alpha-quartz SiO2 (P3_221), Cr at the Si position (CrSi), charge 0, spin 1, about C2 symmetry, nucleus: O with 1 Si at 1.62 Å and 1 Cr at 1.74 Å, 1.74 Å from the atom with the most spin, mean of 2 alike, the lower in isotropic coupling's size of 2 such by DD-PBE0 on HSE06 geometries => ¹⁷O isotropic hyperfine coupling constant 1.84 MHz, ¹⁷O anisotropic hfi parameter (A∥ − a)/2 3.47 MHz, quadrupolar coupling constant χ of oxygen-17 -4.66 MHz, ∫(ρ↑ − ρ↓) dV over the atom's Voronoi cell 0.036 electrons